Measurements on unstrained InSb (zincblende, F-43m) find a density of 5780 kg/m³ (298 K). InSb (space group Pmmn) (-2% uniaxial strain along [010]) was studied in DFT (PBE), where its cell parameter a equals 5.723 Å, its lattice parameter b equals 6.024 Å, its length of lattice vector c equals 3.256 Å, its ρ equals 6.998 g/cm3, its ⟨dNN⟩ equals 3.013 Å and its distance from antimony to the closest atom in its first coordination shell equals 3.013 Å.

Within r2SCAN meta-GGA, PbSnSTe (space group Pmm2) (-3% biaxial strain in the (001) plane) is found to have a cell parameter a of 4.182 Å, a lattice parameter b of 6.022 Å, a length of lattice vector c of 4.821 Å, a ρ of 6.641 g/cm3, a ⟨dNN⟩ of 2.869 Å and a distance from lead to the closest atom in its first coordination shell of 3.030 Å.

ordered W₀.₅Mo₀.₅O₃ (space group Pm, monoclinic) (+2.4% axial strain in the [010] direction) was studied in rVV10, where its cell parameter a equals 3.851 Å, its lattice parameter b equals 3.836 Å, its length of lattice vector c equals 7.189 Å, its ρ equals 6.053 g/cm3, its ⟨dNN⟩ equals 1.800 Å and its distance from molybdenum to the closest atom in its first coordination shell equals 1.685 Å.

Within DFT (PBEsol), HfTi3O8 (space group Cm) is found to have a cell parameter a of 12.41 Å, a lattice parameter b of 3.796 Å, a length of lattice vector c of 6.632 Å, a ρ of 4.995 g/cm3, a ⟨dNN⟩ of 1.870 Å and a conventional-cell β of 106.7 °.

Within DFT (PBEsol), BiCl₆Li (space group R3̄, rhombohedral) (+2% axial strain in the [0001] direction) is found to have a cell parameter a of 6.224 Å, a length of lattice vector c of 17.49 Å, a ρ of 3.639 g/cm3, a ⟨dNN⟩ of 2.518 Å, a distance from bismuth to the closest atom in its first coordination shell of 2.510 Å and a longest Bi–X distance (X = first-shell neighbor) of 2.510 Å.

In experiments on Hf4Ni4Si7 (I4/mmm), a = 12.87, c = 5.09 Å (Co4Zr4Ge7 type). Within DFT (PBE), Hf₄Ni₄Si₇ (space group I4/mmm, tetragonal) is found to have a cell parameter a of 12.88 Å and a length of lattice vector c of 5.105 Å.

CuPt-type In₀.₅Ga₀.₅P (+0.5% axial strain in the [0001] direction) was studied in DFT (PBEsol), where its cell parameter a equals 3.994 Å, its length of lattice vector c equals 19.77 Å, its ρ equals 4.495 g/cm3, its ⟨dNN⟩ equals 2.406 Å, its distance from gallium to the closest atom in its first coordination shell equals 2.353 Å and its longest Ga–X distance (X = first-shell neighbor) equals 2.420 Å.

Within PBE+D3(BJ), MoVS2Se2 (space group P-6m2) (-1.2% biaxial strain in the (0001) plane) is found to have a cell parameter a of 3.168 Å, a length of lattice vector c of 12.32 Å, a ρ of 5.723 g/cm3, a ⟨dNN⟩ of 2.428 Å, a distance from vanadium to the closest atom in its first coordination shell of 2.452 Å and a longest V–X distance (X = first-shell neighbor) of 2.452 Å.

Within r2SCAN meta-GGA, N₄Ta₃W₃ (space group P4mm, tetragonal) is found to have a cell parameter a of 3.030 Å, a length of lattice vector c of 12.73 Å, a ρ of 16.34 g/cm3, a ⟨dNN⟩ of 2.188 Å, a distance from nitrogen to the closest atom in its first coordination shell of 2.171 Å and a longest N–X distance (X = first-shell neighbor) of 2.293 Å.

Within DFT (PBEsol), Cd₃MgS₂Se₂ (space group Cm, monoclinic) (-3% equibiaxial strain in (001)) is found to have a cell parameter a of 13.48 Å, a lattice parameter b of 4.061 Å, a length of lattice vector c of 7.456 Å, a ρ of 4.792 g/cm3, a ⟨dNN⟩ of 2.511 Å and a distance from sulfur to the closest atom in its first coordination shell of 2.464 Å.

HgSSeZn (space group Pmm2, orthorhombic) was studied in r2SCAN meta-GGA, where its cell parameter a equals 4.039 Å, its lattice parameter b equals 4.093 Å, its length of lattice vector c equals 5.868 Å, its ρ equals 6.455 g/cm3, its ⟨dNN⟩ equals 2.440 Å and its distance from zinc to the closest atom in its first coordination shell equals 2.367 Å.

Within DFT (PBEsol), Cd₃Se₂Te (space group Cmc2₁, orthorhombic) (-3.6% axial strain in the [100] direction) is found to have a cell parameter a of 12.71 Å, a lattice parameter b of 7.733 Å, a length of lattice vector c of 7.240 Å, a ρ of 5.812 g/cm3, a ⟨dNN⟩ of 2.651 Å and a distance from tellurium to the closest atom in its first coordination shell of 2.787 Å.

When unstrained CSi (27R, R3m) is measured, a = 3.073, c = 67.86 Å and the density is 3.21 g/cm³. Within DFT (PBEsol), 27R-CSi (+1.2% axial strain in the [11̄00] direction) is found to have a cell parameter a of 3.104 Å, a length of lattice vector c of 67.92 Å, a ρ of 3.196 g/cm3, a ⟨dNN⟩ of 1.888 Å, a distance from silicon to the closest atom in its first coordination shell of 1.887 Å and a longest Si–X distance (X = first-shell neighbor) of 1.898 Å.

Within DFT (PBE), Zn3Se2S (space group Imm2) is found to have a cell parameter a of 3.987 Å, a lattice parameter b of 11.97 Å, a length of lattice vector c of 5.635 Å, a ρ of 4.769 g/cm3 and a ⟨dNN⟩ of 2.402 Å.

Within PBE+D3(BJ), In₄SSeTe₂ (space group P3m1, trigonal) (+3% equibiaxial strain in (0001)) is found to have a cell parameter a of 4.272 Å, a length of lattice vector c of 16.55 Å, a ρ of 5.242 g/cm3, a ⟨dNN⟩ of 2.747 Å, a distance from sulfur to the closest atom in its first coordination shell of 2.634 Å and a longest S–X distance (X = first-shell neighbor) of 2.634 Å.

B₄CrMo (space group P6/mmm, hexagonal) (+2.25% axial strain in the [11̄00] direction) was studied in DFT (PBE), where its cell parameter a equals 3.070 Å, its length of lattice vector c equals 6.254 Å, its ρ equals 6.299 g/cm3, its ⟨dNN⟩ equals 1.951 Å, its distance from chromium to the closest atom in its first coordination shell equals 2.290 Å and its longest Cr–X distance (X = first-shell neighbor) equals 2.318 Å.

LuNbO₈ScTa (space group P2, monoclinic) (+4.5% equibiaxial strain in (010)) was studied in DFT (PBEsol), where its cell parameter a equals 5.132 Å, its lattice parameter b equals 5.454 Å, its length of lattice vector c equals 5.378 Å, its ρ equals 6.866 g/cm3, its ⟨dNN⟩ equals 1.990 Å and its distance from lutetium to the closest atom in its first coordination shell equals 2.199 Å.

FeO₁₂TaV₄ (space group Cmmm, orthorhombic) was studied in DFT (PBE) (remark: not the ground state), where its cell parameter a equals 6.505 Å, its lattice parameter b equals 6.577 Å, its length of lattice vector c equals 8.761 Å, its ρ equals 5.604 g/cm3 and its ⟨dNN⟩ equals 1.907 Å.

BGaSbTi₆ (space group P6̄, hexagonal) (+1% axial strain in the [0001] direction) was studied in DFT (PBE), where its cell parameter a equals 6.984 Å, its length of lattice vector c equals 3.440 Å, its ρ equals 5.594 g/cm3, its ⟨dNN⟩ equals 2.547 Å, its distance from gallium to the closest atom in its first coordination shell equals 2.740 Å and its longest Ga–X distance (X = first-shell neighbor) equals 2.745 Å.

CrMoN₂ (space group P3̄m1, trigonal) (-1.5% equibiaxial strain in (0001)) was studied in DFT (PBE) (remark: doubtful), where its cell parameter a equals 2.753 Å, its length of lattice vector c equals 5.441 Å, its ρ equals 8.181 g/cm3, its ⟨dNN⟩ equals 2.061 Å, its distance from nitrogen to the closest atom in its first coordination shell equals 2.028 Å and its longest N–X distance (X = first-shell neighbor) equals 2.159 Å.

Within DFT (PBE), AsIn₃Sb₂ (space group I4̄m2, tetragonal) is found to have a cell parameter a of 4.588 Å, a length of lattice vector c of 19.46 Å, a ρ of 5.374 g/cm3 and a ⟨dNN⟩ of 2.790 Å.

Within DFT (PBE), CNTa₂ (space group P6̄m2, hexagonal) (-1.2% axial strain in the [0001] direction) is found to have a cell parameter a of 3.010 Å, a length of lattice vector c of 5.693 Å, a ρ of 14.42 g/cm3, a ⟨dNN⟩ of 2.241 Å, a distance from carbon to the closest atom in its first coordination shell of 2.235 Å and a longest C–X distance (X = first-shell neighbor) of 2.235 Å.

Within PBE+U, Ni₃O₆PdRb₂ (space group C2/m, monoclinic) is found to have a cell parameter a of 10.52 Å, a lattice parameter b of 6.110 Å, a length of lattice vector c of 7.335 Å and a conventional-cell β of 118.3 °.

Within DFT (PBEsol), GaInO₃ (space group Cm, monoclinic) (-0.75% axial strain in the [010] direction) is found to have a cell parameter a of 12.57 Å, a lattice parameter b of 3.206 Å, a length of lattice vector c of 6.025 Å, a ρ of 6.439 g/cm3, a ⟨dNN⟩ of 1.944 Å and a distance from oxygen to the closest atom in its first coordination shell of 1.853 Å.

Within DFT (PBE), ClCsI₂Sn (space group Pmmm, orthorhombic) (-0.5% axial strain in the [010] direction) is found to have a cell parameter a of 4.661 Å, a lattice parameter b of 5.507 Å, a length of lattice vector c of 8.528 Å, a ρ of 4.103 g/cm3, a ⟨dNN⟩ of 3.227 Å and a distance from chlorine to the closest atom in its first coordination shell of 2.753 Å.

Experiment gives Ag2SO4 (Fddd) a = 5.82 Å (oF56, on the paper's own axes) and a density of 5450 kg/m³ (302 K). orthorhombic Ag2SO4 (space group Fddd) was studied in r2SCAN meta-GGA, where its cell parameter a equals 5.560 Å, its lattice parameter b equals 10.97 Å, its length of lattice vector c equals 12.52 Å, its ρ equals 5.424 g/cm3, its ⟨dNN⟩ equals 1.733 Å and its distance from sulfur to the closest atom in its first coordination shell equals 1.484 Å.

ordered Sc₀.₈Al₀.₂N (space group R3̄m, rhombohedral) (-3.6% equibiaxial strain in (0001)) was studied in DFT (PBE), where its cell parameter a equals 3.024 Å, its length of lattice vector c equals 38.80 Å, its ρ equals 4.487 g/cm3, its ⟨dNN⟩ equals 2.162 Å, its distance from aluminum to the closest atom in its first coordination shell equals 2.084 Å and its longest Al–X distance (X = first-shell neighbor) equals 2.084 Å.

Within DFT (PBEsol), Au₂IO₃ (space group R3̄m, rhombohedral) (external pressure of 12 GPa) is found to have a cell parameter a of 6.222 Å, a length of lattice vector c of 15.85 Å, a ρ of 10.67 g/cm3, a ⟨dNN⟩ of 2.136 Å, a distance from oxygen to the closest atom in its first coordination shell of 1.999 Å and a longest O–X distance (X = first-shell neighbor) of 2.245 Å.

Experimentally, unstrained K3NbO8 (K3CrO8 type, I-42m) has a = 6.79, c = 7.88 Å. K₃NbO₈ (space group I4̄2m, tetragonal) (+1% equibiaxial strain in (110)) was studied in DFT (PBEsol), where its cell parameter a equals 6.797 Å, its length of lattice vector c equals 7.842 Å, its ρ equals 3.101 g/cm3, its ⟨dNN⟩ equals 1.829 Å, its distance from oxygen to the closest atom in its first coordination shell equals 1.488 Å and its longest O–X distance (X = first-shell neighbor) equals 1.488 Å.

TaNbC2 (space group R-3m) (-2.25% uniaxial strain along [1-100]) was studied in DFT (PBEsol), where its cell parameter a equals 3.094 Å, its length of lattice vector c equals 15.52 Å, its ρ equals 11.38 g/cm3, its ⟨dNN⟩ equals 2.198 Å, its distance from niobium to the closest atom in its first coordination shell equals 2.211 Å and its longest Nb–X distance (X = first-shell neighbor) equals 2.230 Å.

When CoSi2 (cubic, Fm-3m) at ambient pressure is measured, a = 5.365 Å and the density is 4.95 g/cm³. Within DFT (PBEsol), CaF2-type CoSi₂ (external pressure of 6 GPa) is found to have a cell parameter a of 5.258 Å, a ρ of 5.258 g/cm3, a ⟨dNN⟩ of 2.277 Å, a distance from silicon to the closest atom in its first coordination shell of 2.277 Å, a longest Si–X distance (X = first-shell neighbor) of 2.277 Å and a volumetric strain of -2.946 %.

Within PBE+D3(BJ), MoNbS₈W₂ (space group Imm2, orthorhombic) (-1.5% axial strain in the [001] direction) is found to have a cell parameter a of 3.203 Å, a lattice parameter b of 23.95 Å, a length of lattice vector c of 5.446 Å, a ρ of 6.465 g/cm3, a ⟨dNN⟩ of 2.403 Å and a distance from tungsten to the closest atom in its first coordination shell of 2.402 Å.